Computed values

| Formula | Case | Theory | Remark | Anharmonic vibrational frequency in the Morse approximation [cm^-1] |
|---|---|---|---|---|
| (0001) surface of β-Si<sub>3</sub>N<sub>4</sub> bearing 6.0 NH<sub>2</sub> and 6.0 NH per square nanometer | band of the antisymmetric N-H stretch of hydrogen-bonded NH2 bonded to Si (one mode per cell) at the reacting site after the step N-H* + HfCp(NMe2)3 → N-Hf(C5H5)(NMe2)2* + HNMe2, slab model with a cell area of 1.5 nm² | r2SCAN+rVV10 | such values missed their lab check in r2SCAN+rVV10; the product may have lower forms; rough for a hydrogen-bonded group | 3397 |